wurtzite GaN with Li on 12.5% of the cation sites and Ta on 12.5% of the cation sites, stress-free, one quasi-random Ga36Li6Ta6N48 cell, single domain by r2SCAN+rVV10 (remark: functionals disagree widely) -> clamped-ion contribution to the piezoelectric constant e33 -0.68 C/m2, ion-relaxation contribution to e33 0.46 C/m2
clean Si(001)-(2×1) surface, band of the Si-H stretch of SiH bonded to three Si (one mode per cell) at the reacting site after the step SiH3Cl(g) → SiH2Cl* + H* (at the two atoms of one dimer (bare Si and bare Si)), lateral cell size 2.4 nm² by r2SCAN+rVV10 (remark: the product may have lower forms) -> vibrational frequency in the harmonic approximation 2158 1/cm, ν_anh (Morse estimate) 2078 1/cm, harmonic wavenumber after deuteration (H → D) 1553 1/cm
ilmenite modification of SrTiO3, at zero stress by PBEsol (remark: not checked against measurements; the ilmenite-type cell's phonons weren't tested) -> energy relative to perovskite 590.3 meV per formula unit
orthorhombic nickel monosilicide in Pnma, Mo replacing Ni by r²SCAN -> Bader charge on Mo 0.15 e, local magnetic moment on Mo 0.0 μ_B, relaxation volume ΔV_rel 8.1 Å³, nearest Mo–Si separation 2.35 angstrom, nearest Mo–Ni separation 2.70 angstrom